At the r2SCAN+rVV10 level, the etch step (*O)SiF3 + F(g) → *O• + SiF4(g) (F• breaking the last Si-O back bond, from the Si side; once the site has reacted with 1 HF) on amorphous SiO2 surface with an F coverage of 4.1 nm⁻² (bonded neighbors of one Si in the initial state: F (1.56 Å), F (1.56 Å), F (1.57 Å), O (1.60 Å), lateral cell area 1.45 nm²) (remark: this method missed its lab check on barriers; one patch of a glass that a learned potential made; one site of one small amorphous model; semilocal DFT tends to lower or remove radicals' barriers; the surface is metastable, as it has a lower form) shows an E(TS) − E(adsorbed state) of 0.00 eV, an energy of the transition state relative to the isolated reactants of -0.29 eV, a reverse reaction barrier with the products still adsorbed of 0.71 eV and an effective barrier including desorption, defined as the largest rise from any state to a later state of 0.28 eV.